Simulation summary

aqueous-phase peracetic acid oxidation of the Ge-Si bond in a Ge(GeH3)2(OH)-SiH3 cluster representing SiGe, stepwise oxidative pathway, 1 M etchant, 3 added explicit waters by r²SCAN-D4/SMD//B3LYP-D4 (remark: this method missed its lab check) → Gibbs energy of the reactant complex relative to the separated reactants (25 °C) 13.4 kJ/mol, Gibbs energy of the intermediate relative to the separated reactants (with the bond whole, 25 °C) 43.8 kJ/mol, Gibbs energy of the second transition state relative to the separated reactants (Ge-O forms, Ge-Si breaks and O-O breaks, 25 °C) 35.4 kJ/mol, Gibbs energy of the product complex relative to the separated reactants (25 °C) -419.3 kJ/mol